Calculations on half-Heusler HoNiBi (element: Ni) with r2SCAN, harmonic yield a r2SCAN rms vibrational amplitude of Ni per Cartesian direction at 298 K of 0.084 Å.